DFT results

diamond cubic Si, (Ga_Si–Ga_Si) defect complex, μ_tot(q = -1) = 1 μB, μ_tot(q = -2) = 0 μB | DD-r2SCAN (remark: the pair isn't bound at some charges; from an extrapolated curve; such barriers missed their lab check, and real ones can be far lower) | classical barrier to hole trapping by the defect in charge state -2, from configuration-coordinate curves 1.10 eV
α-Al2O3 in R-3c, Ga on Al's site next to a vacancy of O, net spin 0 μB at charge 0 and 1 μB at charge -1 | HISS (remark: such barriers missed their lab check, and real ones can be far lower) | classical electron-capture energy barrier from the crossing of the configuration-coordinate curves, initial charge 0 0.00 eV | activation barrier for capture of an electron at charge 0, Marcus model 0.00 eV
alpha-quartz SiO2, (V_O–Ge_Si) defect complex, μ_tot(q = +2) = 0 μB, μ_tot(q = +1) = 1 μB | DD-r2SCAN (remark: one charge is never the lowest (negative U); an unsure charge correction; the carrier changes its orbital on the way; one vibration describes it poorly; from an extrapolated curve; such barriers missed their lab check, and real ones can be far lower) | classical electron-capture energy barrier from the crossing of the configuration-coordinate curves, initial charge +2 0.81 eV
β-Ga2O3, (V_O–N_O) defect complex, on O bonded to 3 Ga at 1.91 Å on average and O bonded to 4 Ga at 2.01 Å on average, magnetization 0 μB per cell at charge +1 and 1 μB per cell at charge 0, not the lowest-energy form at charge +1 | r2SCAN meta-GGA (remark: one charge is never the lowest (negative U); one vibration describes it poorly; the host also self-traps holes; such barriers missed their lab check, and real ones can be far lower) | classical barrier to hole trapping by the defect in charge state 0, from configuration-coordinate curves 0.23 eV
monoclinic ZrO2 in P2_1/c, Sb_Zr, μ_tot(q = 0) = 1 μB, μ_tot(q = -1) = 0 μB | DD-r2SCAN (remark: one charge is never the lowest (negative U); such barriers missed their lab check, and real ones can be far lower) | classical electron-capture energy barrier from the crossing of the configuration-coordinate curves, initial charge 0 0.59 eV | activation barrier for capture of an electron at charge 0, Marcus model 0.50 eV
wurtzite AlN, Sb_N, μ_tot(q = +6) = 0 μB, μ_tot(q = +5) = 1 μB | r2SCAN meta-GGA (remark: one charge is never the lowest (negative U); an unsure charge correction; such barriers missed their lab check, and real ones can be far lower) | classical barrier to hole trapping by the defect in charge state +5, from configuration-coordinate curves 0.18 eV | Marcus barrier for hole capture in charge state +5 0.18 eV
beta-Si3N4, (Si_N–Mg_Si) defect complex, N site with 3 Si ligands, mean bond length 1.73 Å, net spin moment 1 μB when the charge is 0 and 0 μB when it is -1, metastable geometry at charge 0 | HSE06 hybrid DFT (remark: it has rearranged away from the named sites; such barriers missed their lab check, and real ones can be far lower) | classical electron-capture energy barrier from the crossing of the configuration-coordinate curves, initial charge 0 0.56 eV | activation barrier for capture of an electron at charge 0, Marcus model 0.37 eV | Marcus barrier for hole capture in charge state -1 1.48 eV
indium gallium zinc oxide (InGaZnO4) in P2/m, (O_i–Al_Ga) defect complex, ordered-cation model, N↑ − N↓ equivalent to 1 μB at q = -1 and 0 μB at q = -2, q = -2 not in its lowest-energy configuration but a metastable one | HISS (remark: one charge is never the lowest (negative U); the pair isn't bound at some charges; one vibration describes it poorly; from an extrapolated curve; such barriers missed their lab check, and real ones can be far lower) | classical barrier to hole trapping by the defect in charge state -2, from configuration-coordinate curves 1.00 eV
α-quartz GeO2, Mg_Ge, total magnetization (μB): 4 for q = +2, 3 for q = +1, metastable minimum for q = +1 | r2SCAN meta-GGA (remark: it has rearranged away from the named sites; the same atoms are lower as another defect; the spin is unsure; a real capture probably passes through an excited state; one charge would lose its carrier to a band; one vibration describes it poorly; from an extrapolated curve; such barriers missed their lab check, and real ones can be far lower) | classical barrier to hole trapping by the defect in charge state +1, from configuration-coordinate curves 0.67 eV | Marcus barrier for hole capture in charge state +1 0.40 eV
tetragonal SrTiO3 in I4/mcm, Mo on Ti's site, net spin 2 μB at charge 0 and 3 μB at charge -1 | DD-r2SCAN (remark: depends on the cell's size; may include a distortion of the host itself; from an extrapolated curve; such barriers missed their lab check, and real ones can be far lower) | classical barrier to hole trapping by the defect in charge state -1, from configuration-coordinate curves 1.69 eV
cubic Y2O3, Zn_Y, Y sublattice position coordinated by 6 O atoms, mean separation 2.28 Å, total spin magnetization 1 μB (charge state 0), 0 μB (charge state -1) | HISS (remark: the same atoms are lower as another defect; the host also self-traps holes; from an extrapolated curve; such barriers missed their lab check, and real ones can be far lower) | classical barrier to hole trapping by the defect in charge state -1, from configuration-coordinate curves 0.03 eV
wurtzite GaN, (V_Ga–Cd_Ga) defect complex, μ_tot(q = -2) = 2 μB, μ_tot(q = -3) = 1 μB | HISS (remark: the pair isn't bound at some charges; from an extrapolated curve; such barriers missed their lab check, and real ones can be far lower) | classical barrier to hole trapping by the defect in charge state -3, from configuration-coordinate curves 1.48 eV
baddeleyite-type HfO2, (V_O–Ba_Hf) defect complex, O sublattice position coordinated by 3 Hf atoms, mean separation 2.08 Å, total spin magnetization 0 μB (charge state -2), 1 μB (charge state -3) | HSE06 hybrid DFT (remark: such barriers missed their lab check, and real ones can be far lower) | classical electron-capture energy barrier from the crossing of the configuration-coordinate curves, initial charge -2 0.15 eV
3C-SiC, vanadium substitutional on silicon, μ_tot(q = +1) = 0 μB, μ_tot(q = 0) = 1 μB | DD-r2SCAN (remark: such barriers missed their lab check, and real ones can be far lower) | classical electron-capture energy barrier from the crossing of the configuration-coordinate curves, initial charge +1 0.62 eV | activation barrier for capture of an electron at charge +1, Marcus model 0.62 eV | classical barrier to hole trapping by the defect in charge state 0, from configuration-coordinate curves 0.71 eV | Marcus barrier for hole capture in charge state 0 0.63 eV
bixbyite In2O3 in Ia-3, Co_In, In sublattice position coordinated by 6 O atoms, mean separation 2.18 Å, total spin magnetization 4 μB (charge state 0), 3 μB (charge state -1) | r2SCAN meta-GGA (remark: the spin is unsure; a lower electronic state was found; the carrier changes its orbital on the way; a real capture probably passes through an excited state; one charge would lose its carrier to a band; such barriers missed their lab check, and real ones can be far lower) | classical electron-capture energy barrier from the crossing of the configuration-coordinate curves, initial charge 0 0.20 eV
α-Ge, (O_i–Bi_Ge) defect complex, μ_tot(q = 0) = 1 μB, μ_tot(q = -1) = 0 μB | r2SCAN meta-GGA (remark: one charge is never the lowest (negative U); the pair isn't bound at some charges; the carrier changes its orbital on the way; from an extrapolated curve; such barriers missed their lab check, and real ones can be far lower) | classical electron-capture energy barrier from the crossing of the configuration-coordinate curves, initial charge 0 0.01 eV | classical barrier to hole trapping by the defect in charge state -1, from configuration-coordinate curves 0.00 eV
HfZrO4 in Pc, Au on Hf's site, net spin 0 μB at charge -1 and 1 μB at charge -2 | r2SCAN meta-GGA (remark: such barriers missed their lab check, and real ones can be far lower) | classical electron-capture energy barrier from the crossing of the configuration-coordinate curves, initial charge -1 0.23 eV | activation barrier for capture of an electron at charge -1, Marcus model 0.24 eV
zircon-type ZrSiO4, V_O, μ_tot(q = 0) = 0 μB, μ_tot(q = -1) = 1 μB | DD-r2SCAN (remark: from an extrapolated curve; such barriers missed their lab check, and real ones can be far lower) | classical electron-capture energy barrier from the crossing of the configuration-coordinate curves, initial charge 0 0.03 eV
c-BN, Mn_B, total magnetization (μB): 1 for q = +1, 2 for q = 0, metastable minimum for q = 0 | DD-r2SCAN (remark: a lower electronic state was found; a real capture probably passes through an excited state; such barriers missed their lab check, and real ones can be far lower) | classical barrier to hole trapping by the defect in charge state 0, from configuration-coordinate curves 1.42 eV | Marcus barrier for hole capture in charge state 0 1.15 eV
zinc-blende ZnSe in F-43m, Sn on Zn's site, net spin 1 μB at charge +1 and 0 μB at charge 0 | HISS (remark: from an extrapolated curve; such barriers missed their lab check, and real ones can be far lower) | classical electron-capture energy barrier from the crossing of the configuration-coordinate curves, initial charge +1 0.22 eV
MgO in Fm-3m, Au on Mg's site, net spin 1 μB at charge 0 and 0 μB at charge -1 | r2SCAN meta-GGA (remark: such barriers missed their lab check, and real ones can be far lower) | classical electron-capture energy barrier from the crossing of the configuration-coordinate curves, initial charge 0 0.44 eV | activation barrier for capture of an electron at charge 0, Marcus model 0.52 eV | Marcus barrier for hole capture in charge state -1 0.43 eV
3C-GaP, Pt_Ga, μ_tot(q = +1) = 2 μB, μ_tot(q = 0) = 3 μB | HSE06 hybrid DFT (remark: the spin is unsure; from an extrapolated curve; such barriers missed their lab check, and real ones can be far lower) | classical barrier to hole trapping by the defect in charge state 0, from configuration-coordinate curves 0.07 eV
zinc-blende GaAs, Cu_Ga, μ_tot(q = 0) = 2 μB, μ_tot(q = -1) = 1 μB | r2SCAN meta-GGA (remark: depends on the cell's size; from an extrapolated curve; such barriers missed their lab check, and real ones can be far lower) | classical electron-capture energy barrier from the crossing of the configuration-coordinate curves, initial charge 0 2.11 eV | classical barrier to hole trapping by the defect in charge state -1, from configuration-coordinate curves 0.10 eV
rutile TiO2, Rh_Ti, μ_tot(q = +2) = 3 μB, μ_tot(q = +1) = 2 μB | HSE06 hybrid DFT (remark: depends on the cell's size; from an extrapolated curve; such barriers missed their lab check, and real ones can be far lower) | classical electron-capture energy barrier from the crossing of the configuration-coordinate curves, initial charge +2 2.19 eV | activation barrier for capture of an electron at charge +2, Marcus model 1.19 eV